Computed values

- gaseous AsMe, name: methylarsenic: CCSD(T)//ωB97X-D3(BJ) adiabatic ionisation potential (AIP) 8.62 eV
- CHCO* → CHC* + O* on Ir(111): rev-vdW-DF2 length of the breaking C-O bond in the transition state 2.00 Å, TS imaginary mode frequency with a frozen slab (absolute value) 404 1/cm, net Bader charge on the adsorbate in the activated complex -0.94 e, ΔE$_{ZPE}$‡ for the forward reaction -0.07 eV
- regular silicon-silicon bond near the interface of SiO$_2$ with (001) silicon (structural model 3), 1.6 Å into the Si from interface 1, total charge 0, reaction: Si-Si + H2 → Si-H + H-Si: RPBE (remark: one path at one site in one model; the reactants have a lower arrangement; not checked against measurements) activation energy of the forward reaction 1.49 eV, energy change of the reaction (products minus reactants) 0.07 eV
- gas-phase dissociative electron attachment e⁻ + RhCp(cod) → RhCp⁻ + cod, cod: 1,5-cyclooctadiene: B2GP-PLYP-D3(BJ)//ωB97X-D3(BJ) (remark: not checked against measurements) minimum energy thermochemically required for the reaction at 0 K 3.57 eV